Simulation summary

| compound | system | method | remark | result |
|---|---|---|---|---|
| dissociative electron attachment to gas-phase SnBr2I yielding I⁻ and SnBr2 | - | r2SCAN-D4//ωB97X-D3(BJ) | not checked against measurements | reaction threshold energy from thermochemistry at 0 K -1.97 eV |
| gaseous AlMe(iPr) | name: isopropyl(methyl)aluminium | CCSD(T)//ωB97X-D3(BJ) | - | adiabatic ionization energy (AIE) 6.07 eV |
| aqueous InCl2(H2O)-AsH2 + OH⁻ reaction (In–As cleavage, InAs cluster model) | 3 further explicit waters, etchant at 1 mol/L, hydrolysis | ωB97M-V/C-PCM//B3LYP-D4 | this method missed its lab check; includes the metal's uptake of water; the metal may hold too few waters | relative Gibbs energy of the pre-reactive complex (25 °C, separated reactants as zero) -59.4 kJ mol⁻¹; Gibbs energy of the first transition state relative to the separated reactants (3 H transfers, 25 °C) 57.6 kJ/mol; G_INT − ΣG(isolated reactants) at 25 °C for the intact-bond intermediate with nothing new on the metal apart from water 1.8 kJ mol⁻¹; Gibbs energy of the In–As cleavage transition state (TS2) at 25 °C measured from the reactants at infinite separation -2.4 kJ mol⁻¹; ΔG of the product complex vs. separated reactants (25 °C) -25.0 kJ mol⁻¹ |
| Mo((CH3)3CN)2(N(CH3)2)2 adsorbed on Mo(110) precovered with 3.4 N(CH3)2 per nm² | 1.75 nm² cell | optB88-vdW//rev-vdW-DF2 | a rough estimate, and no saddle | energy required to push the molecule through the adsorbed layer, relative to the gas 0.11 eV |
| decomposition of surface-bound BNB to surface-bound BN and boron adatom on Ru(0001) | - | harmonic transition-state theory on rev-vdW-DF2 | this method missed its lab check on barriers | log10 of the rate constant of the forward reaction in s⁻¹ at 200 °C -4.3; log10 of the rate constant of the forward reaction in s⁻¹ at 300 °C -1.3; log10 of the rate constant of the forward reaction in s⁻¹ at 400 °C 0.8; base-10 logarithm of the per-site reverse rate constant in s⁻¹ at 300 °C and unit coverages 4.2 |
| product complex for the gas-phase ligand-exchange reaction Nb(CH3O)5 + SiH2Cl2 → Nb(CH3O)4Cl + SiH2ClOCH3 | singlet | ωB97M-V//ωB97X-D3(BJ) | not checked against measurements | H_rel (298 K, separated reactants as zero) -122.6 kJ mol⁻¹ |
| an O vacancy in amorphous InGaZnO4 of low density (5.24 g/cm³) | 168-atom sample no. 5, Fermi level at the conduction band minimum, against ½O2 | HISS | a learned potential made the glass; not checked against measurements | ΔE_f of the most stable configuration among the sites, q = 0 2.74 eV |
| the gas-phase dissociative ionization e⁻ + SnH3(SiH3) → SnH2(SiH3)⁺ + H + 2 e⁻ | - | B2GP-PLYP-D3(BJ)//ωB97X-D3(BJ) | not checked against measurements | reaction threshold energy from thermochemistry at 0 K 10.18 eV |
| clean MgO(100) | C atom (bonded to 3 H and N; one of 4 alike) of intact adsorbed Zr(NEtMe)4, coverage 0.71 per nm² | r2SCAN ΔSCF on r2SCAN+rVV10 geometries | not checked against measurements | ΔBE(C 1s) vs. C bonded to 3 H and N in Zr(NEtMe)4(g) -0.81 eV; initial-state part of the C 1s shift (relative to C bonded to 3 H and N in gaseous Zr(NEtMe)4) 0.13 eV; final-state (screening) part of the C 1s shift (relative to C bonded to 3 H and N in gaseous Zr(NEtMe)4) -0.94 eV |
| gas-phase dissociation SnCl3(OPh) → SnCl2(OPh) + Cl | - | B2GP-PLYP-D3(BJ)//ωB97X-D3(BJ) | not checked against measurements; spin-contaminated | 0 K bond dissociation energy 3.38 eV |
| gaseous BiI2 | name: bismuth diiodide | ωB97M-V without VV10//ωB97X-D3(BJ) | not checked against measurements | mean electronic polarisability at zero frequency 18.0 Å^3 |
| epsilon-cobalt monosilicide | Ti substituting for Co | RPBE | not checked against measurements | trace of the relaxation volume tensor 10.1 Å^3; m_loc (solute) 0.0 μ_B; defect-induced magnetic moment change ΔM 0.0 μ_B; biaxial strain coefficient of the formation energy, (001) plane, tensile strain positive -158 meV/%; strain derivative of the defect formation energy under uniaxial tension along [100] -57 meV/% |